Calculated properties

bare Si(100), with buckled dimers (p(2×2)) versus dried amorphous SiO2, with strained, exposed Si and 1.4 free OH per nm², initial uptake of SiHCl3 with no inhibitor, precursor at 10 Pa; transition-state theory on rev-vdW-DF2//r2SCAN+rVV10 (no better than guessing on published processes) (remark: this method missed its lab check on sticking probabilities; first steps on ideal surfaces, not a film's selectivity; one patch of a glass that a learned potential made; the limits are for a further step that takes 1 s or no time; the slab has a lower form; this approach missed its lab check on selectivity; uptake on dried SiO2 may be too high); lower limit of log10 of the uptake-rate selectivity for bare Si over dried SiO₂ at 400 °C 0.9; lower limit of log10 of the uptake-rate selectivity for bare Si over dried SiO₂ at 500 °C 0.8; lower limit of log10 of the uptake-rate selectivity for bare Si over dried SiO₂ at 600 °C 0.2; log10 uptake rate ratio (bare Si over dried SiO₂, 400 °C, upper bound) 4.1; log10 uptake rate ratio (bare Si over dried SiO₂, 500 °C, upper bound) 4.5; log10 uptake rate ratio (bare Si over dried SiO₂, 600 °C, upper bound) 3.4